Calculated properties

According to ωB97M-V with measured sublimation enthalpies, the reaction 3 MoO2Cl2(g) + 2 (CH3)2NNH2(g) → Mo(s) + 2 MoOCl3(g) + 4 CO(g) + 8 H2(g) + 2 N2(g) (remark: this method missed its lab check) has a ΔH_rxn(298 K) of 2.66 eV.
According to LAK on r²SCAN geometries, a Zn atom (bonded to 4 O; 4.00 Å from the defect) at an O vacancy holding one H (charge -1; as H on metal; the missing O was bonded to 2 In and 1 Ga; nearest metals Zn at 1.6 Å, Ga at 1.7 Å, In at 2.3 Å, In at 2.5 Å and In at 3.7 Å) in amorphous indium gallium zinc oxide with an atomic ratio of In:Ga:Zn = 1:2:1 (remark: such values missed their lab check; a learned potential made the glass; metals trap two of the electrons, and in HSE06 such forms are almost never as stable as charge +1) has a ⁶⁷Zn quadrupole coupling constant (C_Q) of 11.8 MHz.
At the r²SCAN+rVV10 level, the etch step (*O)3SiCl + HCl(g) + H2O(g) → (*O)2SiCl2 + *OH + H2O(g) (HCl breaking the Si-O back bond, with H2O as the proton's relay) on α-cristobalite SiO2(101) with 4.9 Cl per nm² (1.63 nm² cell) (remark: so low a frequency is only rough) shows a transition-state imaginary frequency ν‡ (lower limit) of 73 cm^-1.
At the r²SCAN level, the Ge_Hf defect in ordered Hf0.5Zr0.5O2 (Pc) (net spin 1 μB at charge +1 and 0 μB at charge 0) (remark: from an extrapolated curve; such barriers missed their lab check, and real ones can be far lower) shows a Marcus barrier for electron capture in charge state +1 of 2.50 eV.
According to r²SCAN, an excess Li atom in non-crystalline Ru46W28N26 (relaxed from the largest voids, mean over sites) (remark: not checked against measurements; a learned potential made the glass; the glass settled further at some sites) has a dissolution energy relative to bulk Li of -0.90 eV.
According to r²SCAN, In on Ir's site in amorphous Ir45Ta55 (mean over sites) (remark: not checked against measurements; a learned potential made the glass; only 2 sites gave a value) has a substitutional formation energy referenced to bulk In and bulk Ir of 1.59 eV.
At the r²SCAN on r²SCAN+rVV10 geometries level, an O atom (in C6H5CoO; bonded to C) of the adsorbed product of the step CoCp(CO)2 → Co(C5H5)(CO)* + CO* on bare Cu(110) (coverage 0.93 per nm²) (remark: the product may have lower forms) shows a Q_Bader of O (ground state) of -1.14 e, an O Bader charge (core-hole state, incl. hole charge) of -0.75 e and a change in adsorbate Bader electron population from the ground state to the core-hole state (overestimates electron transfer) of 0.82.
According to r²SCAN, an O atom (neighbours Ga at 1.91 Å (which has 5 O), Zn at 1.93 Å (4 O), Zn at 2.05 Å (4 O), Zn at 2.08 Å (4 O); 2.76 Å from the defect) at interstitial H (charge -1; as H on metal; nearest metals Zn at 1.6 Å, Ga at 2.6 Å, Zn at 2.7 Å, Zn at 3.0 Å and Ga at 3.0 Å) in amorphous gallium zinc oxide with an atomic Ga:Zn ratio of 1:5 (remark: not checked against measurements; a learned potential made the glass; usually not the lowest form at this charge; includes a lasting rearrangement of the glass; without the cell's charged background, about 0.2 eV higher per unit of positive charge; with the core hole its sign may differ) has an O 1s binding energy shift in the initial-state approximation, relative to the O mean in the pristine film of 0.17 eV and a defect-induced initial-state shift in the O 1s binding energy of the same atom of -0.29 eV.
According to TASK, F on N's site with added H near the interface of Al2O3 on GaN(0001) (6.2 Å into the GaN from interface 1, the Ga face, (0001), of GaN against Al2O3) (remark: one site in one model; a metastable level in HSE06; its depth differs with its charge; the same calculation in HSE06 missed its lab check) has a +3/+2 trap level above the GaN valence band edge of 2.33 eV.
At the LAK on r²SCAN geometries level, an O atom (bonded to 3 In at 2.06 to 2.12 Å) (the lower in coupling of 2 such) in amorphous In-Ga-Zn oxide (In:Ga:Zn = 10:1:1) (defect-free, quenched sample 6) (remark: such values missed their lab check; a learned potential made the glass) shows a nuclear quadrupole coupling constant C_Q of ¹⁷O of 3.94 MHz.
At the PBEsol ΔSCF on r²SCAN+rVV10 geometries level, a C atom (bonded to 3 H and C; 2.6 Å above the adsorbate-free surface's top heavy atom; one of 2 alike) of intact adsorbed AlEt3 on β-Si3N4(0001) with 6.0 F and 6.0 NH per nm² (coverage 0.67 per nm²) (remark: its lab check passed, but had no case like this; at best metastable, as a reacted form is lower) shows a C 1s core ionization energy (relative to the vacuum level of the surface with no adsorbate, calibrated using one experimental peak) of 289.18 eV.
At the TASK on r²SCAN+rVV10 geometries level, a shorted capacitor of wurtzite Al0.67Sc0.33N (0001) on Al(111) and under Ru(0001) (8 cation planes thick, ordered alloy with zigzag chains of the rarer cation, fcc Al and hcp Ru strained to fit the film, abrupt single-domain model, polarized toward the top interface) (remark: not checked against measurements; an electrode reconstructed) shows an internal electric field along the film normal (positive along the polarization) of 4.6 MV/cm.
At the r²SCAN+rVV10//rev-vdW-DF2 level, the reaction SiH3N(CH3)2* → N(CH3)2* + SiH3* on Si-terminated PtSi(011) (axes b < a < c) precovered with 3.8 CH2CHCH2 per nm² (1.58 nm² cell) (remark: the same calculation in rev-vdW-DF2 missed its lab check on clean surfaces' barriers; it binds differently on the clean surface) shows a difference in gas-referenced transition-state energy between the covered and clean surfaces (covered − clean) of 0.94 eV.
At the r²SCAN level, CaO(211) surface (Fm-3m) (15.6 Å slab, relaxed in the 1×1 cell, cut between atomic planes 0.98 Å apart, with Ca and O outermost on both sides, for the O atom 0.57 Å below the outermost atom) shows an outward displacement from the ideal bulk position of -0.15 Å, an in-plane displacement from the bulk position of 0.01 Å, a Bader charge of -1.49 e and a closest O-Ca contact of 2.1 Å.
According to LAK on r²SCAN geometries, an O atom (bonded to 3 Ga; 2.75 Å from the defect) at an O vacancy holding two H (charge +2; as one H on metal and a hydroxyl; the missing O was bonded to 3 Ga; nearest metals Ga at 1.8 Å, Ga at 2.0 Å, Ga at 2.2 Å, Ga at 3.1 Å and Zn at 3.6 Å) in amorphous gallium zinc oxide with an atomic Ga:Zn ratio of 5:1 (remark: such values missed their lab check; a learned potential made the glass) has a nuclear quadrupole coupling constant C_Q of ¹⁷O of 4.78 MHz.
At the r²SCAN+rVV10 level, SiMe3(NMe2) adsorbed on GaAs(110), with one OH on each top Ga and one H on each top As (coverage 0.74 per nm², intact) (remark: the surface is metastable, as it has a lower form; at best metastable, as a reacted form is lower in r2SCAN+rVV10) shows a surface preparation energy (distortion to the adsorption geometry) of 0.07 eV, an energy cost of distorting the adsorbate from its free geometry to its adsorbed geometry of 0.02 eV, an interaction energy (E_int) of the distorted fragments, adsorbate and surface of -0.84 eV and a non-local van der Waals contribution to the adsorption energy of -0.36 eV.
According to r²SCAN+rVV10, Nb-alloyed KTaO3 perovskite with 6 Nb on the Ta sublattice per 8 formula units (one quasi-random cell, stress-free, space group Cm) (remark: not checked against measurements; one mode may be slightly unstable) has a largest deviation of O from its ideal lattice site of 0.01 Å.
At the PBEsol level, S diffusion in fcc Ir along the Σ3 (111) symmetric tilt grain boundary with tilt axis [1-10] (remark: the same calculation in r2SCAN missed its lab check; the defect probably lies lower away from the boundary) shows a migration energy of the S interstitial or interstitialcy along [1-10] of 1.51 eV and a migration energy of the S interstitial or interstitialcy along [11-2] of 1.51 eV.
According to PBEsol on r²SCAN geometries, substitutional phosphorus on an titanium site in a-Ti35Al15N50 (mean over sites) (remark: not checked against measurements; a learned potential made the glass; some hops don't start from their lowest state; some hops differ from the host atom's; only 2 sites gave a value; sites were chosen for an easy hop of the host's atom) has a solute–vacancy binding energy for an adjacent Ti vacancy (positive = attraction) of 0.15 eV and a relative activation energy for vacancy hopping vs Ti (barrier difference less binding) of -0.41 eV.
According to LAK on r²SCAN geometries, GaSb:C (F-43m, N_C = 5.5×10²⁰ cm⁻³, 3.12% of Sb sites) (periodic array of neutral dopants, at the undoped r2SCAN+rVV10 lattice, no spin-orbit coupling) (remark: the same calculation in HSE06 missed its lab check) has a calculated bandgap shift of the undoped host with the same number of holes and a uniform compensating background of -0.005 eV, an increase in the optical gap ΔEg,opt (undoped host, equal hole density in jellium) of 0.466 eV, an optical effective mass for the same hole doping modelled by a uniform neutralising background instead of dopants of 0.326 mₑ and an unscreened free-carrier plasma energy of the dopant-free host under p-type jellium doping to the same carrier concentration of 1.52 eV.
At the HSE06 level, the Fe_Mg defect in MgO (charge -1, spin 3/2, about D2h symmetry, nucleus: Mg with 6 O at 2.01 to 2.11 Å, 4.23 Å from the atom with the most spin, mean of 2 alike) (remark: the isotropic part lacks core polarization) shows a smallest-magnitude principal value of the ²⁵Mg hyperfine tensor of -0.56 MHz, a ²⁵Mg principal hyperfine coupling constant of intermediate magnitude of -0.57 MHz and a magnesium-25 hyperfine interaction along the principal axis of strongest coupling of -0.85 MHz.
At the r²SCAN+rVV10 level, a surface O atom (bonded to 2 Hf, and to Si of the adsorbate; level with the adsorbate-free surface's top heavy atom) beside reacted SiH3(NiPr2) (split into C6H16NSi (on Hf and O) and H (on Hf)) on clean m-HfO2(001) (coverage 0.95 per nm²) (remark: the surface is metastable, as it has a lower form; other products may be lower) shows a shortest O–Hf bond of 2.09 Å, a longest O–Hf bond length of 2.27 Å and a bond length between surface O and adsorbate Si of 1.65 Å.
At the HSE06 level, the Na_Al defect in sapphire (Al2O3) (charge +1, spin 3/2, about C3 symmetry, nucleus: O with 4 Al at 1.87 to 2.03 Å, 2.17 Å from the atom with the most spin, mean of 3 alike) (remark: the ground state is unsure) shows a PAW-sphere p spin population of the atom of 0.262 electrons.
At the HSE06-D3(BJ)//r²SCAN+rVV10 level, the reaction NH3(g) → NH2* + H* (dissociative adsorption; NH2 goes to the Ge atom and H to the Sn atom) at neighbouring atoms of two dimers in one row (bare Ge and bare Sn) on adsorbate-free Ge(001)-(2×1) (2.56 nm² cell) (remark: r2SCAN+rVV10 missed its lab check on barriers) shows an activation barrier relative to the adsorbed state of 1.67 eV, an apparent barrier referenced to separated reactants of 0.49 eV and a reverse reaction barrier of 0.79 eV.